MACE-MPA-0 (machine-learned potential) run on NbN (P63mc) finished: ΔHf = -0.77 eV atom⁻¹; vs experimental value: NbN (phase not stated): formation enthalpy -56.2 kcal/mol (298 K)
PET-MAD-S 1.6 (machine-learned potential) run on Ga2InAs3 (Pm, monoclinic), ordered Pm structure with 50% unlike-atom pairs finished: ΔHf = -0.40 eV atom⁻¹
PET-OMAD-S (machine-learned potential) run on Pb3P2As4I4 (P3m1) finished: ΔHf = 0.18 eV atom⁻¹
DFT-r2SCAN run on Nb2TaC3 (Amm2, orthorhombic) finished: ΔHf = -0.27 eV atom⁻¹
DFT (LDA) run on ordered Sc0.6In0.2Al0.2N (R3m, rhombohedral) finished: ΔHf = -1.65 eV atom⁻¹
PBE+rVV10L run on L10 platinum manganese finished: ΔHf = -0.45 eV atom⁻¹
DFT-PBE run on BiSbSeTe2 (Imm2, orthorhombic) (remark: doubtful: it includes the strain energy of another functional's geometry) finished: ΔHf = -0.04 eV atom⁻¹
PBE+D3(BJ) run on Ga2Se2Te (R3m, rhombohedral) finished: ΔHf = -0.34 eV atom⁻¹
DFT-PBEsol run on zirconium monoarsenide (F-43m, cubic) finished: ΔHf = -0.40 eV atom⁻¹
revTPSS run on CSi9 (I-4m2, tetragonal) (remark: doubtful: it includes the strain energy of another functional's geometry) finished: ΔHf = 0.15 eV atom⁻¹
DFT-PBEsol run on LaScSi2O7 (C2, monoclinic) finished: ΔHf = -3.27 eV atom⁻¹
MACE-MPA-0 (machine-learned potential) run on ordered InGa0.5Al0.5Se3 (R3, rhombohedral) finished: ΔHf = -0.50 eV atom⁻¹